Simulation summary

r²SCAN gives Mo(Mn) in intermetallic TiW2Mn in F-43m, No. 216 (substituted fraction x = 1/8) an electronic DOS in a window of about ±0.4 eV centered on the Fermi energy of 0.670 states/eV per atom. HSE gives YMnCrSi2 (yttrium manganese chromium silicide) in I-4m2, No. 119 an electronic DOS in a window of about ±0.4 eV centered on the Fermi energy of 0.264 states/eV per atom, a DOS spin polarization near E_F of 24.56 % and a maximum local spin moment of 4.026 μB. r²SCAN predicts that intermetallic La2Au3ZnGa4 in P-4m2, No. 115 has a unit cell dimension a of 4.401 Å and a lattice parameter c of 10.61 Å. v2-sregTM gives Sr substituting for Ba in BaPd5 in P6/mmm (1 in 6) an electronic DOS in a window of about ±0.4 eV centered on the Fermi energy of 0.867 states/eV per atom. HISS gives intermetallic YPdSn in P31m, No. 157 an electronic DOS in a window of about ±0.4 eV centered on the Fermi energy of 0.305 states/eV per atom. HISS predicts that a (010)-oriented slab of intermetallic Sc2Ni2Zn (roughly 8 angstroms thick, using the ordered phase's crystallographic axes, outermost nickel atoms replaced by iridium) has a calculated energy band gap of 0.00 eV. HSE gives neutral V(Al) (site 2 of 4) in intermetallic Ti2TaRuAl4 in Pmm2, No. 25 (32-atom cell, chemical potentials of the pure elements) (remark: doubtful: it includes the strain energy of another functional's geometry) a defect formation enthalpy ΔH_f of 3.10 eV. r²SCAN predicts that a neutral Ba vacancy in BaCaMgAu2 in I-4m2 (25-atom cell) has an average outward movement of the atoms coordinating the defect site of 0.012 Å and a maximum atomic displacement in the host lattice of 0.355 Å. r2SCAN+D3(BJ) predicts that Cl(O) (site 2 of 3) in NaLi2AsO4 in Pmn21, No. 31 (substituted fraction x = 1/16) has a total spin moment m_s of the cell of 1 μB and a maximum local spin moment of 0.165 μB. r²SCAN gives a neutral Ni-on-Cu antisite in RuNiCu in P3m1 (27-atom cell) an average outward movement of the atoms coordinating the defect site of -0.017 Å and a maximum atomic displacement in the host lattice of 0.045 Å. r²SCAN predicts that neutral B(i) in intermetallic Ta2CrPd9 in P4/mmm, No. 123 (24-atom host supercell) (remark: doubtful: the result may have an error that comes from the set-up or the analysis) has a maximum local spin moment of 3.389 μB. r²SCAN gives H substituting for O in PbFCl-type EuOCl in P4/nmm (1 in 8) an electronic DOS in a window of about ±0.4 eV centered on the Fermi energy of 0.531 states/eV per atom, a DOS spin polarization near E_F of 100 %, a total spin moment m_s of the cell of 49 μB and a maximum local spin moment of 6.148 μB. PET-OMat-S (machine-learned potential) gives InSn3Se4 (indium tin selenide) in P4/mmm, No. 123 a formation energy of -0.44 eV/atom. GGA-PBEsol predicts that neutral V(Pd) (next to 12 Pd) in intermetallic Pd7Ni in Fm-3m, No. 225 (32-atom host supercell) (remark: doubtful) has a total spin moment m_s of the cell of 9.839 μB. N12-SX gives a nanosheet of HfTiSnS6 (hafnium titanium tin sulfide) in R3, No. 146 (1L) a calculated energy band gap of 1.41 eV. HSE predicts that a (11-20) slab of NaTl2CrCl6 (sodium thallium chromium chloride) in P-3m1, No. 164 (13.8 Å thick layer) has an electron affinity (EA) of 3.88 eV.